Calculated properties

1. amorphous Si$_{26.9}$La$_{9.8}$Ti$_{2.3}$O$_{36.6}$N$_{24.4}$: r2SCAN meta-GGA (remark: a learned potential made the glass) energy of formation (E$_{form}$) -2.337 eV per atom
2. amorphous Se-As (24 at.% As, balance Se): r²SCAN+D3 (remark: a learned potential made the glass) energy of formation (E$_{form}$) 0.0227 eV per atom
3. amorphous Si-Al-O (cation ratio Si:Al = 91:9): r2SCAN meta-GGA (remark: a learned potential made the glass) energy of formation (E$_{form}$) -2.932 eV per atom
4. amorphous As27Si11Te39.1Se22.9: r²SCAN+D3 (remark: a learned potential made the glass) energy of formation (E$_{form}$) -0.0196 eV per atom
5. amorphous Si$_{17.4}$Y$_{11.1}$Mg$_{7.9}$Ti$_{3.2}$O$_{50.2}$N$_{10.3}$: r2SCAN meta-GGA (remark: a learned potential made the glass) energy of formation (E$_{form}$) -2.871 eV per atom
6. amorphous Si63La37 oxide: r2SCAN meta-GGA (remark: a learned potential made the glass) energy of formation (E$_{form}$) -3.225 eV per atom
7. amorphous silicon aluminum yttrium oxide (Si$_{0.63}$Al$_{0.3}$Y$_{0.07}$O$_{1.815}$): r2SCAN meta-GGA (remark: a learned potential made the glass) energy of formation (E$_{form}$) -3.019 eV per atom
8. amorphous Se-Sb-Ge-Ga (20 at.% Sb, 12 at.% Ge and 6 at.% Ga, balance Se): r²SCAN+D3 (remark: a learned potential made the glass) energy of formation (E$_{form}$) -0.264 eV per atom
9. amorphous Se-Ge (32 at.% Ge, balance Se): r²SCAN+D3 (remark: a learned potential made the glass) energy of formation (E$_{form}$) -0.175 eV per atom
10. amorphous strontium aluminum silicon oxide (Sr$_{0.5}$Al$_{0.28}$Si$_{0.22}$O$_{1.36}$): r2SCAN meta-GGA (remark: a learned potential made the glass) energy of formation (E$_{form}$) -3.179 eV per atom
11. amorphous SiTe$_2$Se$_2$: r²SCAN+D3 (remark: a learned potential made the glass) energy of formation (E$_{form}$) -0.154 eV per atom
12. amorphous Si$_{25.9}$Sc$_{10.1}$O$_{58.3}$N$_{5.8}$: r2SCAN meta-GGA (remark: a learned potential made the glass) energy of formation (E$_{form}$) -2.90 eV per atom